HISS+SOC run on HgTl4S2 [P-1] finished: calculated smallest direct gap = 1.397 eV, hole mass (harmonic mean over directions) = 0.320 m_e